Calculated properties

## orthorhombic ZnMg3STeSe2 in Amm2, no. 38
PBEsol results
remark: doubtful
average ε_∞: 5.599
orientationally averaged refractive index in the long-wavelength limit: 2.366

## orthorhombic CoPd4RuSi3 in Amm2, no. 38
MACE-MPA-0 (machine-learned potential) results
G_H: 54.97 GPa
Hill-averaged Young's modulus: 150.7 GPa
ν_H: 0.370
longitudinal acoustic velocity (polycrystalline average): 5.434 km/s
isotropic aggregate V_S: 2.465 km/s
θ_D from the mean sound velocity: 346.1 K

## α-Cu2BaSe2, biaxially strained by -1.5% in the (001) plane
r2SCAN results
strong-absorption onset (α = 10 μm⁻¹): 2.049 eV
R at 589 nm: 31.66 %
optical constant n at 589 nm: 3.488
extinction coefficient at 589 nm: 0.524
optical constant n at 193 nm: 2.365
extinction coefficient at 193 nm: 1.773

## trigonal SiSb4Te7 in P-3m1, no. 164
r2SCAN+rVV10 results
atomic volume: 31.4 Å3/atom